Computed values

When SnBe3Cu4 [No. 129] is calculated with r2SCAN+rVV10, with faces that a learned potential relaxed and DFT didn't, the formation energy of a 5 nm nanoparticle from MLIP-relaxed slabs (no DFT relaxation) is 0.116 eV per atom.
We ran r2SCAN, with faces that a learned potential relaxed and DFT didn't on Ga6Fe12W7 [No. 166] and found that its formation energy of a 5 nm nanoparticle from MLIP-relaxed slabs (no DFT relaxation) is 0.300 eV per atom.
When Sc4Zr4In [I4/mmm] (face: (0 0 1)) is calculated with r2SCAN, with faces that a learned potential relaxed and DFT didn't, the formation energy of a 5 nm nanoparticle from MLIP-relaxed slabs (no DFT relaxation) is 0.226 eV per atom.
We ran r2SCAN+U, with faces that a learned potential relaxed and DFT didn't on NiKO2 [No. 12] and found that its formation energy of a 5 nm nanoparticle from MLIP-relaxed slabs (no DFT relaxation) is -1.183 eV per atom.
When ZrMg [No. 129] (face: (0 0 1)) is calculated with r2SCAN, with faces that a learned potential relaxed and DFT didn't, the formation energy of a 5 nm nanoparticle from MLIP-relaxed slabs (no DFT relaxation) is 0.227 eV per atom.
We ran r2SCAN, with faces that a learned potential relaxed and DFT didn't on PbCd4Zr5B8 [No. 187] and found that its formation energy of a 5 nm nanoparticle from MLIP-relaxed slabs (no DFT relaxation) is -0.537 eV per atom.
We ran r2SCAN+rVV10, with faces that a learned potential relaxed and DFT didn't on SnIn2HgP4 [No. 121] and found that its formation energy of a 5 nm nanoparticle from MLIP-relaxed slabs (no DFT relaxation) is -0.007 eV per atom.
We ran r2SCAN, with faces that a learned potential relaxed and DFT didn't on Sc13Ge16 [Cmcm] and found that its formation energy of a 5 nm nanoparticle from MLIP-relaxed slabs (no DFT relaxation) is -0.598 eV per atom.
We ran r2SCAN, with faces that a learned potential relaxed and DFT didn't on NbKCs2F6 [No. 139] and found that its formation energy of a 5 nm nanoparticle from MLIP-relaxed slabs (no DFT relaxation) is -3.025 eV per atom.
When W7La6O30 [No. 148] is calculated with r2SCAN+U, with faces that a learned potential relaxed and DFT didn't, the formation energy of a 5 nm nanoparticle from MLIP-relaxed slabs (no DFT relaxation) is -2.829 eV per atom.
When manganese dioxide [No. 87] is calculated with r2SCAN+U, with faces that a learned potential relaxed and DFT didn't, the formation energy of a 5 nm nanoparticle from MLIP-relaxed slabs (no DFT relaxation) is -1.723 eV per atom.
We ran r2SCAN, with faces that a learned potential relaxed and DFT didn't on Rb3Sr5Ru4MoRe3O32 [P-4] and found that its formation energy of a 5 nm nanoparticle from MLIP-relaxed slabs (no DFT relaxation) is -1.954 eV per atom.
We ran vdW-DF-cx, with faces that a learned potential relaxed and DFT didn't on GeSb4Se7 [No. 12] and found that its formation energy of a 5 nm nanoparticle from MLIP-relaxed slabs (no DFT relaxation) is -0.156 eV per atom.
We ran r2SCAN, with faces that a learned potential relaxed and DFT didn't on Se2S [No. 5] and found that its formation energy of a 5 nm nanoparticle from MLIP-relaxed slabs (no DFT relaxation) is 0.091 eV per atom.
When CuTi5Sb3 [No. 193] (face: (0 0 1)) is calculated with PBEsol, with faces that a learned potential relaxed and DFT didn't, the formation energy of a 5 nm nanoparticle from MLIP-relaxed slabs (no DFT relaxation) is -0.345 eV per atom.
We ran r2SCAN, with faces that a learned potential relaxed and DFT didn't on WPt4 [I4/m] and found that its formation energy of a 5 nm nanoparticle from MLIP-relaxed slabs (no DFT relaxation) is 0.059 eV per atom.